Calculated properties

We ran PET-OMat-S (machine-learned potential) on LiSbSe2 (space group R-3m) and found that its lowest optical phonon at the zone centre (negative if imaginary) is 24.74 cm⁻¹. When rhombohedral CdIn₄P₄Se (space group No. 160) (under +1.2% shear between [11̄00] and [112̄0]) is calculated with DFT-PBEsol, the lowest optical phonon at the zone centre (negative if imaginary) is 31.46 cm⁻¹. We ran rVV10 on trigonal HfTiSe₂Te₂ (space group No. 164) (under uniaxial strain of +1.5% in the [112̄0] direction, other dimensions fixed) and found that its lowest optical phonon at the zone centre (negative if imaginary) is 25.04 cm⁻¹. We ran PBEsol+D3(BJ) on SrIn2P2 (space group R-3m) and found that its lowest optical phonon at the zone centre (negative if imaginary) is 61.56 cm⁻¹. We ran DFT-PBEsol on tetragonal SnSbO₂I (space group No. 107) and found that its lowest optical phonon at the zone centre (negative if imaginary) is 59.18 cm⁻¹, its mean electronic relative permittivity is 9.229 and its long-wavelength refractive index (mean over directions) is 3.038. When D022 VNi₃ (under +3.38% shear between [100] and [001]) is calculated with DFT-r2SCAN, the lowest optical phonon at the zone centre (negative if imaginary) is 205.6 cm⁻¹. We ran DFT-PBEsol on Ni2Ga2Sn (space group P-3m1) (-4.5% biaxial strain in the (0001) plane) and found that its lowest optical phonon at the zone centre (negative if imaginary) is 133.3 cm⁻¹. We ran DFT-r2SCAN on cubic Y₃InN (space group No. 221) and found that its lowest optical phonon at the zone centre (negative if imaginary) is 113.5 cm⁻¹, its electron-phonon coupling constant λ is 0.212 and its electrons' mean free path at 300 K is 9.754 nm.